Computed values

non-crystalline InGaZnO$_4$, Ga atom (bonded to 4 O at 1.84 to 1.90 Å) (the higher in coupling of 2 such), melt-quench model no. 3, without defects by HSE06 on r2SCAN geometries (remark: such values missed their lab check; a learned potential made the glass) -> gallium-71 quadrupolar coupling C_Q 15.2 MHz
amorphous In-Ga-Zn oxide (In:Ga:Zn = 2:2:1), Ga atom (bonded to 5 O at 1.88 to 2.02 Å), defect-free, quenched sample 5 by r2SCAN with semicore states (remark: such values missed their lab check; a learned potential made the glass) -> gallium-71 quadrupolar coupling C_Q -11.7 MHz